Relaxed structures from a DFT study of As on Ga's site at the Ga core of the 90° Shockley partial in GaP (F-43m)

They can include metastable forms and reference structures, such as a clean host or a free molecule. Learned potentials proposed many of the starting structures, and made any amorphous part.

The defect in the dipole's cell (AsGa287P288), relaxed in r2SCAN:
576
Lattice="18.8726 -18.9398 0.0166 21.1277 18.9398 -0.0294 0 0 15.4207" pbc="T T T"
P 19.638 -16.177 0.015
Ga 21.843 -15.378 0.021
P 15.071 -13.009 0.011
P 21.746 -13.015 0.012
Ga 17.305 -12.218 0.012
Ga 23.942 -12.189 0.007
P 10.561 -9.849 0.02
Ga 28.377 -5.964 0.017
Ga 8.275 -5.859 0.014
P 28.442 -3.595 0.01
P 8.197 -3.495 0.017
Ga 3.656 -2.755 0.018
Ga 1.052 0.398 0.022
P 34.078 2.716 0.002
P 7.317 2.778 0.002
Ga 36.304 3.567 -0.011
P 16.036 5.875 -0.001
P 22.684 5.924 -0.007
P 29.433 5.87 0.031
Ga 18.25 6.68 -0.01
Ga 24.924 6.708 -0.001
Ga 31.678 6.697 -0.001
P 11.668 9.042 -0.011
P 18.281 9.043 -0.001
P 24.959 9.075 -0.003
Ga 13.877 9.802 0.023
Ga 20.493 9.851 -0.009
Ga 27.196 9.874 0.009
P 20.459 12.216 -0.011
P 27.173 12.245 -0.005
Ga 16.049 12.938 -0.01
Ga 22.675 13.015 -0.013
P 22.566 15.377 -0.02
Ga 18.124 16.147 -0.022
P 3.3 -0.4 0.081
Ga 7.621 0.398 0.081
P 13.72 2.796 0.067
Ga 29.417 3.48 0.084
P 13.853 12.15 0.064
Ga 30.662 -2.896 0.219
As 13.107 0.549 0.321
P 31.266 -0.602 0.742
P 33.33 -0.602 1.639
Ga 10.992 0.706 1.593
P 11.756 -3.418 1.802
Ga 23.418 0.407 1.848
P 16.321 -16.17 1.936
Ga 18.539 -15.37 1.942
P 18.427 -13.012 1.936
P 25.035 -12.978 1.924
Ga 13.914 -12.246 1.939
Ga 20.645 -12.224 1.937
P 13.91 -9.859 1.931
P 20.614 -9.864 1.928
P 27.214 -9.852 1.919
Ga 16.156 -9.062 1.932
Ga 22.827 -9.069 1.93
Ga 29.438 -9.143 1.928
P 29.433 -6.808 1.932
P 16.199 -6.688 1.925
P 22.861 -6.711 1.921
P 9.45 -6.624 1.94
Ga 18.448 -5.913 1.923
Ga 25.076 -5.935 1.922
Ga 11.71 -5.81 1.875
P 25.174 -3.573 1.913
P 18.58 -3.549 1.92
Ga 33.754 -2.925 1.928
Ga 20.827 -2.75 1.911
Ga 27.387 -2.821 1.931
Ga 14.091 -2.687 1.858
P 27.717 -0.46 1.862
P 21.156 -0.397 1.889
Ga 16.785 0.413 1.868
Ga 37.753 0.411 1.895
P 4.065 2.763 1.933
P 17.031 2.758 1.926
P 23.7 2.76 1.902
P 10.468 2.95 1.906
Ga 32.838 3.439 1.93
Ga 25.98 3.525 1.913
Ga 6.231 3.615 1.91
Ga 19.255 3.551 1.911
P 32.794 5.844 1.918
P 19.352 5.91 1.92
P 26.055 5.899 1.921
P 12.751 6.005 1.938
Ga 14.974 6.698 1.928
Ga 21.574 6.713 1.919
Ga 8.357 6.752 1.888
P 14.984 9.044 1.944
P 21.61 9.076 1.921
P 28.336 9.071 1.937
Ga 17.185 9.834 1.927
Ga 23.838 9.874 1.922
P 17.148 12.189 1.927
P 23.812 12.24 1.918
Ga 19.344 12.997 1.917
Ga 26.043 13.049 1.924
P 19.233 15.357 1.906
Ga 21.425 16.166 1.905
P 21.105 18.528 1.911
Ga 9.441 -9.02 1.951
Ga 31.63 -6.063 2.034
P 4.828 -3.525 1.952
Ga 7.062 -2.676 1.982
P 14.52 -0.321 1.952
Ga 4.451 0.407 1.994
Ga 12.668 3.681 1.962
Ga 28.311 6.679 1.962
P 6.742 -0.32 2.127
P 30.492 2.658 2.062
P 31.592 -3.725 2.164
Ga 29.87 0.366 2.37
P 11.284 -0.361 3.669
Ga 26.612 0.384 3.743
Ga 34.3 0.387 3.714
P 19.553 -6.715 3.845
P 12.814 -6.625 3.833
Ga 15.078 -5.855 3.841
Ga 21.777 -5.918 3.846
P 28.338 -3.768 3.845
P 21.902 -3.557 3.836
P 15.168 -3.473 3.837
Ga 24.126 -2.766 3.836
Ga 10.73 -2.664 3.795
Ga 17.469 -2.74 3.837
P 17.775 -0.388 3.847
P 24.405 -0.408 3.807
P 36.595 -0.416 3.761
Ga 1.07 0.402 3.846
Ga 20.055 0.4 3.824
P 34.049 2.738 3.836
P 13.723 2.772 3.845
P 20.341 2.756 3.836
Ga 22.586 3.555 3.831
Ga 36.298 3.554 3.826
P 22.691 5.922 3.841
P 9.445 6.044 3.831
Ga 18.253 6.688 3.85
Ga 24.933 6.714 3.845
P 24.974 9.089 3.846
Ga 20.493 9.852 3.849
P 20.456 12.214 3.845
P 27.216 12.29 3.848
Ga 22.67 13.01 3.843
P 22.552 15.37 3.835
Ga 18.124 16.167 3.825
P 19.645 -16.177 3.869
Ga 21.85 -15.378 3.879
P 15.067 -13.021 3.861
P 21.743 -13.022 3.866
Ga 17.303 -12.228 3.861
Ga 23.945 -12.227 3.866
P 10.56 -9.86 3.872
P 17.28 -9.863 3.853
P 23.908 -9.875 3.857
Ga 19.511 -9.077 3.854
Ga 26.114 -9.107 3.852
Ga 12.795 -9.019 3.853
P 26.12 -6.768 3.85
Ga 28.34 -6.09 3.859
Ga 8.334 -5.775 3.876
P 34.841 -3.624 3.874
P 8.345 -3.362 3.885
Ga 3.635 -2.763 3.869
P 3.298 -0.405 3.875
Ga 13.497 0.406 3.928
P 27.077 2.716 3.865
P 7.251 2.894 3.871
Ga 15.938 3.542 3.853
Ga 9.418 3.723 3.854
P 16.039 5.901 3.858
P 29.427 5.862 3.916
Ga 31.679 6.683 3.855
Ga 11.661 6.756 3.867
P 18.283 9.047 3.852
P 11.662 9.087 3.861
Ga 13.886 9.796 3.881
Ga 27.215 9.902 3.857
P 13.87 12.133 3.921
Ga 16.049 12.956 3.861
Ga 29.402 3.472 3.98
Ga 30.455 -2.924 4.093
Ga 7.722 0.592 4.141
P 29.894 -0.617 4.63
Ga 9.914 0.593 5.27
P 27.819 -0.603 5.509
P 33.426 -0.466 5.69
P 21.146 -0.399 5.745
Ga 23.383 0.417 5.743
Ga 37.727 0.401 5.703
P 10.504 2.845 5.718
P 21.116 18.54 5.74
P 16.298 -16.178 5.786
Ga 18.525 -15.382 5.794
P 18.419 -13.022 5.79
P 25.031 -12.976 5.812
Ga 13.947 -12.211 5.789
Ga 20.639 -12.234 5.794
P 20.608 -9.873 5.784
P 13.926 -9.837 5.776
P 27.213 -9.841 5.79
Ga 16.168 -9.054 5.774
Ga 22.821 -9.08 5.782
Ga 29.433 -9.116 5.809
Ga 9.44 -9.028 5.801
P 29.431 -6.779 5.81
P 16.207 -6.687 5.756
P 22.852 -6.724 5.775
P 9.449 -6.634 5.801
Ga 25.066 -5.96 5.778
Ga 18.454 -5.913 5.766
Ga 11.708 -5.819 5.786
P 4.797 -3.555 5.792
P 18.584 -3.552 5.752
P 25.144 -3.608 5.771
P 11.759 -3.43 5.791
Ga 27.353 -2.911 5.755
Ga 20.83 -2.753 5.759
Ga 33.734 -2.833 5.786
Ga 7.014 -2.697 5.799
Ga 14.083 -2.679 5.809
Ga 4.284 0.397 5.839
Ga 16.683 0.398 5.806
P 4.049 2.766 5.801
P 17.02 2.752 5.775
P 23.681 2.768 5.766
Ga 19.248 3.543 5.764
Ga 32.919 3.544 5.802
Ga 6.222 3.615 5.819
Ga 12.709 3.592 5.78
Ga 25.946 3.552 5.767
P 12.745 5.942 5.776
P 19.355 5.907 5.774
P 26.043 5.918 5.78
P 32.842 5.912 5.78
Ga 14.96 6.692 5.791
Ga 21.578 6.705 5.77
Ga 28.296 6.702 5.817
Ga 8.355 6.76 5.773
P 14.979 9.04 5.807
P 21.61 9.068 5.774
P 28.329 9.083 5.792
Ga 17.185 9.825 5.78
Ga 23.836 9.861 5.774
P 17.155 12.178 5.779
P 23.802 12.225 5.77
Ga 19.346 13.005 5.771
Ga 26.029 13.027 5.771
P 19.233 15.369 5.757
Ga 21.428 16.176 5.761
Ga 31.639 -6.049 5.862
P 31.608 -3.706 5.944
P 6.471 -0.384 5.888
P 14.392 -0.329 5.94
P 30.686 2.702 5.922
Ga 31.288 0.406 6.224
P 9.777 -0.37 7.449
Ga 10.404 -2.665 7.636
P 24.561 -0.406 7.604
Ga 26.86 0.389 7.566
Ga 34.537 0.373 7.573
P 19.632 -16.177 7.728
Ga 21.835 -15.378 7.738
P 15.071 -13.011 7.721
P 21.743 -13.015 7.726
Ga 17.305 -12.223 7.717
Ga 23.938 -12.189 7.726
P 10.56 -9.854 7.731
P 17.278 -9.859 7.704
P 23.919 -9.838 7.716
Ga 19.509 -9.073 7.709
Ga 26.132 -9.061 7.714
Ga 12.804 -9.048 7.71
P 12.846 -6.672 7.689
P 19.551 -6.71 7.697
P 26.159 -6.709 7.713
Ga 28.378 -5.965 7.733
Ga 8.265 -5.874 7.73
Ga 15.108 -5.906 7.694
Ga 21.778 -5.916 7.7
P 21.907 -3.551 7.687
P 28.442 -3.596 7.723
P 34.834 -3.649 7.7
P 8.176 -3.514 7.733
P 15.239 -3.549 7.678
Ga 3.653 -2.754 7.732
Ga 17.508 -2.76 7.687
Ga 24.135 -2.752 7.689
P 17.856 -0.411 7.666
P 36.741 -0.422 7.663
Ga 1.046 0.398 7.735
Ga 20.083 0.402 7.667
P 27.114 2.737 7.669
P 34.078 2.715 7.713
P 7.325 2.776 7.718
P 20.34 2.758 7.693
P 13.809 2.887 7.714
Ga 9.484 3.635 7.663
Ga 16.004 3.601 7.708
Ga 22.579 3.563 7.694
Ga 36.304 3.566 7.7
P 16.073 5.945 7.714
P 22.684 5.923 7.702
P 29.432 5.868 7.741
P 9.455 5.976 7.681
Ga 11.668 6.713 7.705
Ga 18.278 6.718 7.705
Ga 24.924 6.706 7.709
Ga 31.677 6.693 7.71
P 11.667 9.05 7.706
P 18.296 9.071 7.71
P 24.956 9.072 7.707
Ga 13.877 9.808 7.737
Ga 20.505 9.866 7.702
Ga 27.192 9.868 7.72
P 20.464 12.227 7.7
P 27.165 12.236 7.706
Ga 16.049 12.941 7.702
Ga 22.679 13.02 7.699
P 22.565 15.38 7.691
Ga 18.125 16.149 7.689
P 3.292 -0.401 7.796
Ga 7.572 0.39 7.8
Ga 29.416 3.479 7.793
P 13.853 12.155 7.777
Ga 30.662 -2.897 7.93
Ga 13.376 0.587 7.923
P 31.263 -0.603 8.454
Ga 11.173 0.586 9.054
P 33.329 -0.602 9.352
P 11.784 -3.421 9.504
Ga 23.444 0.407 9.538
P 16.318 -16.17 9.648
P 18.424 -13.011 9.648
P 25.037 -12.984 9.638
Ga 20.641 -12.223 9.65
P 13.91 -9.864 9.643
P 20.611 -9.862 9.639
P 27.215 -9.856 9.634
Ga 16.161 -9.079 9.635
Ga 22.824 -9.066 9.642
Ga 29.44 -9.149 9.649
P 29.433 -6.812 9.648
P 16.21 -6.715 9.624
P 22.857 -6.707 9.632
Ga 18.453 -5.922 9.625
Ga 25.072 -5.929 9.634
Ga 11.717 -5.808 9.586
P 18.593 -3.561 9.617
P 25.169 -3.568 9.623
Ga 33.752 -2.925 9.641
Ga 20.836 -2.752 9.612
Ga 27.384 -2.819 9.641
Ga 14.146 -2.701 9.588
P 27.71 -0.458 9.568
P 14.665 -0.39 9.601
P 21.201 -0.401 9.566
Ga 16.863 0.386 9.621
Ga 37.753 0.411 9.609
P 4.065 2.763 9.645
P 10.555 2.834 9.564
P 17.049 2.753 9.627
P 23.707 2.763 9.61
Ga 32.836 3.437 9.641
Ga 25.982 3.529 9.622
Ga 6.236 3.606 9.623
Ga 19.261 3.552 9.626
Ga 12.722 3.666 9.629
P 32.792 5.841 9.629
P 19.363 5.914 9.631
P 26.057 5.902 9.631
P 12.765 5.992 9.646
Ga 8.361 6.745 9.601
Ga 14.98 6.71 9.644
Ga 21.581 6.716 9.631
P 21.614 9.079 9.632
P 28.337 9.071 9.648
Ga 17.188 9.84 9.639
Ga 23.84 9.875 9.634
P 17.149 12.194 9.639
P 23.812 12.24 9.63
Ga 19.346 13 9.629
Ga 26.041 13.047 9.637
P 19.233 15.359 9.617
Ga 21.426 16.168 9.618
P 21.105 18.529 9.627
Ga 18.535 -15.369 9.656
Ga 13.913 -12.249 9.651
Ga 9.442 -9.02 9.663
P 9.455 -6.625 9.651
Ga 31.629 -6.063 9.749
P 4.824 -3.528 9.665
Ga 7.058 -2.684 9.702
Ga 4.441 0.406 9.711
Ga 28.312 6.681 9.673
P 14.986 9.053 9.659
P 6.724 -0.331 9.848
P 30.49 2.657 9.773
P 31.59 -3.723 9.878
Ga 29.861 0.366 10.079
P 11.373 -0.341 11.276
Ga 26.609 0.388 11.45
Ga 34.3 0.388 11.424
P 12.82 -6.626 11.544
Ga 15.095 -5.89 11.541
P 21.899 -3.552 11.548
P 15.214 -3.538 11.534
Ga 24.122 -2.76 11.547
Ga 17.495 -2.748 11.538
Ga 10.779 -2.627 11.49
P 17.951 -0.415 11.521
P 24.403 -0.403 11.518
P 36.595 -0.416 11.474
Ga 13.633 0.336 11.55
Ga 20.163 0.399 11.514
P 13.756 2.733 11.525
P 34.048 2.738 11.547
P 20.363 2.761 11.546
Ga 22.597 3.562 11.543
Ga 36.296 3.554 11.538
Ga 9.47 3.66 11.496
P 9.462 5.997 11.521
P 22.553 15.37 11.547
Ga 18.123 16.166 11.536
P 19.644 -16.175 11.581
Ga 21.849 -15.378 11.589
P 15.066 -13.021 11.574
P 21.741 -13.02 11.578
Ga 17.301 -12.227 11.574
Ga 23.944 -12.227 11.574
P 10.56 -9.86 11.584
P 17.278 -9.863 11.567
P 23.905 -9.874 11.567
Ga 19.508 -9.074 11.566
Ga 26.112 -9.106 11.561
Ga 12.794 -9.017 11.564
P 26.116 -6.767 11.561
P 19.55 -6.712 11.557
Ga 28.337 -6.089 11.571
Ga 21.773 -5.913 11.557
Ga 8.344 -5.762 11.585
P 28.332 -3.768 11.555
P 34.84 -3.627 11.585
P 8.37 -3.35 11.591
Ga 3.636 -2.764 11.583
P 3.301 -0.405 11.597
Ga 1.072 0.403 11.564
P 27.078 2.719 11.576
P 7.282 2.875 11.568
Ga 15.954 3.532 11.553
P 16.048 5.895 11.565
P 22.699 5.928 11.553
P 29.427 5.863 11.627
Ga 11.674 6.719 11.578
Ga 18.257 6.688 11.557
Ga 24.938 6.719 11.557
Ga 31.679 6.683 11.566
P 18.285 9.047 11.562
P 11.667 9.06 11.577
P 24.979 9.094 11.558
Ga 13.885 9.791 11.596
Ga 20.494 9.852 11.56
Ga 27.22 9.908 11.568
P 13.869 12.129 11.634
P 20.457 12.214 11.556
P 27.224 12.296 11.559
Ga 16.048 12.954 11.574
Ga 22.67 13.01 11.555
Ga 29.402 3.473 11.691
Ga 30.449 -2.924 11.807
Ga 7.753 0.569 11.841
P 29.884 -0.615 12.348
Ga 9.984 0.576 12.916
P 27.81 -0.603 13.217
P 33.424 -0.467 13.399
Ga 16.811 0.348 13.408
Ga 37.727 0.401 13.414
P 10.5 2.834 13.418
P 16.298 -16.177 13.498
Ga 18.525 -15.38 13.506
P 18.417 -13.019 13.504
P 25.035 -12.98 13.514
Ga 13.947 -12.208 13.501
Ga 20.637 -12.231 13.505
P 20.605 -9.869 13.497
P 27.216 -9.854 13.488
P 13.926 -9.834 13.489
Ga 16.169 -9.053 13.492
Ga 22.818 -9.076 13.492
Ga 29.434 -9.123 13.514
Ga 9.446 -9.016 13.511
P 29.431 -6.785 13.518
P 16.209 -6.69 13.477
P 22.847 -6.72 13.487
P 9.463 -6.618 13.509
Ga 25.062 -5.958 13.489
Ga 18.453 -5.91 13.482
Ga 11.722 -5.783 13.49
P 4.807 -3.551 13.501
P 25.138 -3.605 13.483
P 18.588 -3.55 13.473
P 11.803 -3.389 13.493
Ga 27.347 -2.911 13.466
Ga 33.733 -2.834 13.496
Ga 7.029 -2.696 13.5
Ga 20.833 -2.748 13.476
Ga 14.166 -2.644 13.463
P 14.627 -0.362 13.476
P 21.171 -0.396 13.476
Ga 23.397 0.419 13.467
P 17.035 2.721 13.47
P 4.061 2.766 13.504
P 23.686 2.772 13.481
Ga 12.714 3.514 13.457
Ga 19.249 3.54 13.472
Ga 32.919 3.546 13.513
Ga 6.239 3.611 13.509
Ga 25.949 3.556 13.479
P 12.756 5.884 13.494
P 19.355 5.903 13.483
P 26.047 5.922 13.492
P 32.842 5.914 13.491
Ga 8.363 6.743 13.456
Ga 14.957 6.671 13.495
Ga 21.577 6.705 13.481
Ga 28.299 6.708 13.528
P 14.977 9.022 13.519
P 21.61 9.068 13.485
P 28.335 9.091 13.503
Ga 17.182 9.815 13.49
Ga 23.837 9.863 13.485
P 17.153 12.17 13.49
P 23.805 12.227 13.48
Ga 19.344 13 13.481
Ga 26.033 13.031 13.48
P 19.232 15.365 13.468
Ga 21.427 16.174 13.472
P 21.115 18.538 13.452
Ga 31.637 -6.05 13.572
P 6.503 -0.381 13.602
Ga 4.308 0.399 13.551
P 30.686 2.704 13.633
P 31.607 -3.707 13.654
Ga 31.287 0.408 13.935
P 9.863 -0.315 15.178
Ga 10.428 -2.63 15.333
P 24.556 -0.405 15.333
Ga 26.859 0.39 15.289
Ga 34.535 0.373 15.281
Ga 9.46 3.655 15.35
P 17.277 -9.852 15.424
P 23.92 -9.839 15.421
Ga 19.508 -9.068 15.423
Ga 26.134 -9.067 15.415
Ga 12.804 -9.037 15.419
P 12.845 -6.657 15.397
P 19.548 -6.704 15.415
P 26.159 -6.714 15.418
Ga 15.105 -5.883 15.408
Ga 21.775 -5.913 15.415
P 34.834 -3.652 15.409
P 15.232 -3.522 15.392
P 21.903 -3.547 15.407
Ga 17.504 -2.751 15.405
Ga 24.132 -2.752 15.405
P 17.851 -0.405 15.38
P 36.738 -0.424 15.372
Ga 20.077 0.4 15.391
P 27.115 2.737 15.381
P 20.339 2.757 15.404
Ga 15.975 3.507 15.405
Ga 22.578 3.563 15.406
P 9.451 5.988 15.381
Ga 11.67 6.703 15.402
